{"compound": "monoclinic ZrO2", "space_group": "P21/c", "system": "N on O's site next to N on O's site, charge -1, spin 1/2, on the O site with 4 Zr at a mean 2.21 Å and the O site with 4 Zr at a mean 2.21 Å, about Ci symmetry, nucleus: Zr with 6 O at 2.05 to 2.30 Å and 1 N at 2.18 Å, 2.18 Å from the atom with the most spin, mean of 2 alike", "method": "HSE06", "remark": "this charge is never the stable one; the isotropic part lacks core polarization", "axial ⁹¹Zr hyperfine coupling b (A∥ = a + 2b) [MHz]": -2.67}